{"compound": "IrSn3", "space_group": "Cmce, No. 64", "system": "(401)-oriented surface", "method": "r2SCAN meta-GGA", "E_vac − E_F [eV]": 4.5}
{"compound": "ScNiP", "space_group": "Pnma, No. 62", "system": "(100)-oriented surface, spin-restricted", "method": "r2SCAN meta-GGA", "E_vac − E_F [eV]": 2.6}